a shorted capacitor of wurtzite AlN (0001) between MoSi2(110) electrodes, 8 cation planes thick, tetragonal MoSi2 strained to fit the film, abrupt single-domain model, polarized from bottom to top, with one N moved from the film's outermost layer into the electrode at the bottom interface, one per 75 Å², neutral cell by PBEsol on r²SCAN+rVV10 geometries (remark: not checked against measurements; an electrode reconstructed) -> energy to move that N into the electrode 3.11 eV
IrAl(110)/wz-AlN(0001)/IrAl(110) stack in short circuit, 8 cation planes thick, CsCl-type IrAl strained to fit the film, abrupt single-domain model, polarized from bottom to top, with one N moved from the film's outermost layer into the electrode at the top interface, one per 83 Å², neutral cell by r²SCAN+rVV10 (remark: not checked against measurements; the electrode is strained by up to 5.8%) -> energy to move that N into the electrode 4.54 eV, number of electrons that the defect gives the bottom electrode's own atoms (Bader) -0.22, number of electrons that the defect gives the top electrode's own atoms (Bader) -0.57, Bader charge of the moved N -1.88 e, depth of the moved N past the electrode's first metal plane 1.81 Å